[r²SCAN] Cl GB diffusion in fcc Rh (along the Σ3(111)[1-10] STGB) (remark: this method missed its lab check): activation energy for migration of the Cl–vacancy pair on Rh sites along [1-10] = 2.00 eV, activation energy for migration of the Cl–vacancy pair on Rh sites along [11-2] = 2.00 eV, E_m(Cl_i) along [1-10], interstitial or interstitialcy = 1.27 eV, E_m(Cl_i) along [11-2], interstitial or interstitialcy = 1.27 eV